compound & symmetry & case & functional & remark & result \\
\hline
mixed OH- and H-terminated Si(100)-(2×1), one of each on every dimer, OH all on one side of the dimer row & - & reaction O-H* + GaMe3 → O-GaMe2* + CH4 (first ligand exchange), 1.18 nm² cell & r²SCAN+rVV10 & not checked against measurements & binding energy before reaction (negative if bound) -0.90 eV; reaction energy with both reactants and products at infinite separation -1.68 eV; reaction energy ΔE, separated reactants → adsorbed products (before desorption) -1.56 eV \\
Mn at the (10$\bar{1}$1)[1$\bar{2}$10] symmetric tilt grain boundary in hcp Ru & - & substituting for Ru, 1.52 solute atoms per nm² & DFT-LDA & the functionals differ on the solute's moment & Mn impurity moment 0.00 Bohr magnetons \\
gaseous Ir(OAc) & - & name: (acetato)iridium & r²SCAN-D4//ωB97X-D3(BJ) & the singlet is spin-contaminated, so the true gap may differ much; a ground state's spin is unsure & E$_{el}$(S = 0) − E$_{el}$(S = 1) -0.01 eV \\
cleavage of the Ge–Si bond by aqueous OH⁻ in the Ge(SiH$_3$)$_2$F-SiH$_3$ cluster model of SiGe & - & 3 further explicit waters, etchant at 1 mol/L, associative path & LC-ωPBE-D3(BJ)/SMD//B3LYP-D4 & this method missed its lab check & free energy of the product complex with respect to the isolated reactants at 25 °C -11.3 kJ mol⁻¹ \\
germanium-doped Hf$_{0.5}$Zr$_{0.5}$O$_2$ in the polar Pca2_1 phase, Ge on 6.25% of cation sites & - & (001) film at -2% biaxial strain, one quasi-random Hf15Zr15Ge2O64 cell, single domain, axis 1 the long one and 3 along the polarization as counted from fluorite & DFT (PBEsol) & not checked against measurements & elastic tensor component C$_{44}$ 85 GPa; elastic tensor component C$_{55}$ 86 GPa; elastic tensor component C$_{66}$ 132 GPa \\
carbon-doped tetragonal-phase ZrO$_2$ (P42/nmc), doping level 3.12% of cation sites & - & stress-free, one quasi-random Zr31CO64 cell & DFT-LDA & not checked against measurements; the cell is held, and may deform if free & average high-frequency dielectric constant ε$_∞$ 5.51 \\
amorphous InGaZnO4 & - & O atom (bonded to 1 In, 1 Ga and 1 Zn; 3.63 Å from the defect) at interstitial H (charge -1; as a hydroxyl; nearest metals Zn at 2.4 Å, Zn at 2.4 Å, Zn at 2.4 Å, Zn at 2.9 Å and Zn at 3.0 Å) & r2SCAN meta-GGA & not checked against measurements; a learned potential made the glass; metals trap two of the electrons, and in HSE06 such forms are almost never as stable as charge +1; includes a lasting rearrangement of the glass; without the cell's charged background, about 0.2 eV higher per unit of positive charge; with the core hole its sign may differ & initial-state O 1s core-level shift (CLS) from the mean O binding energy in the defect-free film -0.96 eV; initial-state O 1s core-level binding energy shift relative to the same atom in the defect-free structure -0.39 eV \\
alpha-quartz SiO2 & P3221 & N on O's site, charge -1 & r2SCAN meta-GGA & - & Si Bader charge (one atom, 3.5 Å from the defect center) 3.23 e \\
A-type La$_2$O$_3$ & - & Zr dopant on a La site (ZrLa), net spin 0 μB at charge +1 and 1 μB at charge 0, in a metastable form at charge +1 & HSE06 hybrid DFT & from an extrapolated curve; such barriers missed their lab check, and real ones can be far lower & classical activation energy for electron capture at charge +1, from the CC diagram 0.06 eV; nonradiative electron capture barrier in the Marcus approximation, charge state +1 before capture 0.07 eV \\
In-Ga-Zn oxide (amorphous, 1:3:6 metal atomic ratio) & - & O atom (bonded to 1 Ga and 3 Zn; 3.04 Å from the defect) at an O vacancy holding one H (charge -1; as H on metal; the missing O was bonded to 2 Ga and 2 Zn; nearest metals Ga at 1.8 Å, Ga at 2.2 Å, Zn at 2.4 Å, Zn at 2.6 Å and Zn at 2.9 Å) & r2SCAN meta-GGA & not checked against measurements; a learned potential made the glass; metals trap two of the electrons, and in HSE06 such forms are almost never as stable as charge +1; without the cell's charged background, about 0.2 eV higher per unit of positive charge; with the core hole its sign may differ & initial-state O 1s core-level shift (CLS) from the mean O binding energy in the defect-free film 0.17 eV; initial-state O 1s core-level binding energy shift relative to the same atom in the defect-free structure -0.04 eV \\
AlN(10$\bar{1}$0) with full NH$_2$ coverage of the surface Al sites and full H coverage of the surface N sites (one per site) & - & reaction N-AlEt2* + NH3 → N-AlEt(NH2)* + C2H6 (co-reactant's ligand exchange; following N-H* + AlEt3 → N-AlEt2* + C2H6; the grafted Al is bonded to one N and one NH2 of the surface), 0.93 nm² cell & r²SCAN+rVV10 & - & d(Al-N) of the new bond, product 1.80 Å \\
the gas-phase reaction RhCl2 → RhCl + Cl & - & - & PBE0-D3(BJ) & - & Rh-Cl bond length to the leaving ligand in the reactant 2.196 Å; total Wiberg-Mayer bond order to the dissociating ligand 0.85; relaxed force constant of the bond that breaks 240 N/m; net Bader charge on the leaving group in the reactant -0.45 e; vertical electronic dissociation energy (unrelaxed fragments) 327 kJ mol⁻¹ \\
C-type Y$_2$O$_3$ & - & interstitial As (As$_{\mathrm{i}}$), in the lowest form on its migration path & HSE06 hybrid DFT & a rival form or path lies close; not checked against measurements & relaxation volume for q = -1, E$_F$ at the VBM 25.8 Å3; relaxation volume (charge state -1, electron reservoir at the CBM) 21.2 Å3 \\
hydrogenated amorphous carbon (a-C:H) with 36% H (modelled as C96H54) & - & one Kr atom, at one cell's lowest site, centred 2.34 Å from the nearest atom of the undisturbed glass, closest contact Kr to H 2.44 Å, at rest & r²SCAN+rVV10 & the glass is a bond-switching model & highest harmonic eigenfrequency of the guest with the glass immobilised 150 cm-1; harmonic vibrational frequency of the guest's 2nd highest mode with the glass atoms frozen 100 cm-1; 3rd highest harmonic normal-mode frequency of the gas species with the glass network fixed 80 cm-1 \\
the gas-phase reaction TiCl3(NHiPr) → TiCl3(NH2) + propene & - & - & ωB97M-V//PBE0-D3(BJ) & not checked against measurements & ΔH^‡(298 K), single step 267.3 kJ mol⁻¹; Gibbs free energy of activation at 298 K and 1 bar (one step) 263 kJ mol⁻¹; Gibbs free energy of activation at 500 K and 1 bar (one step) 260 kJ mol⁻¹; Gibbs free energy of activation at 700 K and 1 bar (one step) 256 kJ mol⁻¹ \\
the gas-phase ion-pair formation e⁻ + ZnCl(O2CH) → ZnCl⁻ + O2CH⁺ (rearranged) + e⁻ & - & - & r²SCAN-D4//ωB97X-D3(BJ) & not checked against measurements & 0 K thermochemical threshold energy 9.86 eV \\
the gas-phase dissociation BF2Br → BF2 + Br & - & - & ωB97M-V//ωB97X-D3(BJ) & not checked against measurements & bond dissociation energy at 0 K 4.41 eV \\
Al2Me6 adsorbed on hydroxylated α-Al2O3(0001), with 15.3 bridging OH per nm² & - & coverage 0.73 per nm², intact & RPBE-D3//r²SCAN+rVV10 & not checked against measurements; partly dissociated, with a bond stretched by over 18% & adsorption energy, negative when adsorption is favourable -1.35 eV \\
gas-phase reaction TiBr4 + SiH4 → TiHBr3 + SiH3Br & - & - & transition-state theory on PBE0-D3(BJ) & not checked against measurements & log10 of the pseudo-first-order rate constant in s⁻¹ at 100 Pa of co-reactant and 200 °C -8.6; log10 of the pseudo-first-order rate constant in s⁻¹ at 100 Pa of co-reactant and 300 °C -6.5; log10 of the pseudo-first-order rate constant in s⁻¹ at 100 Pa of co-reactant and 400 °C -5.0 \\
Mn-substituted polar orthorhombic HfO$_2$ with Mn on 3.12% of cation sites and 1.56% of the O sites vacant to compensate it & - & stress-free, one quasi-random Hf31MnO63 cell & r2SCAN meta-GGA & not checked against measurements & average high-frequency dielectric constant ε$_∞$ 4.69 \\
P at the Σ5 (310)[001] symmetric tilt grain boundary in fcc Ir & - & one solute atom per 0.94 nm² & r2SCAN meta-GGA & not checked against measurements & surface segregation energy from a substitutional site in bulk Ir, solute left at its as-cleaved site (negative if bound) -4.06 eV \\
In-Ga-Zn oxide (amorphous, 1:1:2 metal atomic ratio) & - & O atom (bonded to 1 In, 1 Ga and 1 Zn at 1.83 to 2.14 Å), defect-free, quenched sample 5 & r2SCAN meta-GGA & such values missed their lab check; a learned potential made the glass & ¹⁷O quadrupolar coupling constant C_Q 5.44 MHz; electric field gradient asymmetry parameter 0.63 \\
aqueous oxidation of the Si-Si bond of SiH2-SiH2 in the ring SiH2(SiH2)4 (a cluster model of amorphous silicon) by HO2⁻ & - & 3 further explicit waters, etchant at 1 mol/L, multistep oxidation & ωB97M-V/C-PCM//B3LYP-D4 & this method missed its lab check & free energy of the pre-reaction complex with respect to the isolated reactants at 25 °C 15.1 kJ mol⁻¹; activation free energy from the separated reactants to the first transition state (Si–O bond formation) at 25 °C 23.5 kJ mol⁻¹; Gibbs free energy of the intermediate (adduct) relative to the separated reactants at 25 °C 8.7 kJ mol⁻¹; second transition-state free energy at 25 °C for silicon–oxygen bond formation with hydrogen transfer and cleavage of the Si–Si and O–O bonds, referenced to infinitely separated reactants 43.9 kJ mol⁻¹; free energy of the product complex with respect to the isolated reactants at 25 °C -500.3 kJ mol⁻¹ \\
interstitial O in amorphous Ga-Zn oxide (Ga:Zn = 1:2) & - & at a site where it rests at charge 0 as a peroxide ion, with O bonded to Ga at 1.90 Å, Zn at 2.08 Å, and O bonded to Zn at 1.92 Å, Zn at 1.98 Å, Fermi level at the conduction band minimum, against ½O2 & r2SCAN meta-GGA & a learned potential made the glass; not checked against measurements, and a related check on crystals missed; one site in one model & E$_f$ (q = 0) 0.30 eV; E$_f$ (q = -2) -1.41 eV \\
Ta vacancy in a stack of monoclinic HfO2(001) between TaN(001) electrodes & - & in the electrode's outer plane at interface 1, at a site bonded to 4 N + 1 O, 7.5×10¹³ per cm² & DFT (PBEsol) & one site in one model; includes another atom's leaving its site; includes a wider rearrangement of the stack; not checked against measurements & formation energy at the electrode's Fermi level (against bcc Ta) 0.17 eV \\
gas-phase reaction RhCl(PF3)2 → Rh(PF3)2 + Cl & - & - & a collision-limit estimate on ωB97M(2)//PBE0-D3(BJ) with Lindemann falloff & not checked against measurements & log10 of the upper-bound first-order rate constant (s⁻¹) at 300 °C under 100 Pa of N$_2$ -16.0 \\
cyclo[C(CHCH)CCHCHCH]_ad + O_ad → cyclo[C(CHC)CCHCHCH]_ad + OH_ad on the (211) surface of Rh & - & - & optB88-vdW//rev-vdW-DF2 & the same calculation in rev-vdW-DF2 missed its lab check & activation barrier with respect to the separately adsorbed reactants 0.99 eV \\
electron-induced dipolar dissociation of gaseous GeH$_3$(NCO) into H⁻ and GeH$_2$(NCO)⁺ & - & - & r²SCAN-D4//ωB97X-D3(BJ) & not checked against measurements & 0 K thermochemical threshold energy 10.61 eV \\
an isolated pair of neutral Cl and V atoms & - & lowest electronic state found, spin-unrestricted & scalar-relativistic r²SCAN & - & twice the total spin projection (2S_z) at 0.2 Å 2; twice the total spin projection (2S_z) at 0.25 Å 0.00; twice the total spin projection (2S_z) at 0.3 Å 0.00; twice the total spin projection (2S_z) at 0.35 Å 0.00; twice the total spin projection (2S_z) at 0.4 Å 2; twice the total spin projection (2S_z) at 0.45 Å 2 \\
amorphous hydrogenated silicon nitride (SiN:H) with 20 atomic percent hydrogen (simulation cell Si$_{44}$N$_{62}$H$_{26}$) & - & reaction Si-H + HBr → Si-Br + H2 of one molecule with one Si-H bond, at one 1.48 Å bond picked as typical, with the attacked Si bonded to 1 H and 3 N, and the leaving H to 1 Si & PBE0-D3(BJ) on r²SCAN+rVV10 geometries & not checked against measurements; the glass is a bond-switching model & encounter complex energy relative to the infinitely separated molecule and glass 0.21 eV \\
loss of one H atom from adsorbed SiH$_4$ to the surface, forming SiH$_3$* and H*, on Si-terminated NiSi$_2$(111) & - & - & rev-vdW-DF2 & - & d(Si–H) at the transition state for the bond being cleaved 1.74 Å; ν‡ (magnitude of the imaginary frequency, fixed slab) 566 cm-1; net atomic Bader charges summed over the adsorbate in the transition state -0.21 e; ZPE(TS) − ZPE(reactant state) -0.07 eV \\
bare Mo(110) surface & - & reaction [O]* + Mo(CO)6 → [O]Mo(CO)5* + CO at a full inhibitor layer of CF3COOH (bound by CF3COOH → C2OF3* + O* + ½ H2; 3.9 per nm²), 1.54 nm² cell, gas at 10 Pa & transition-state theory on optB88-vdW//r²SCAN+rVV10 & not checked against measurements; with estimated vibrations & log10 of the forward rate constant from the adsorbed state (s⁻¹) at 250 °C -10.5 \\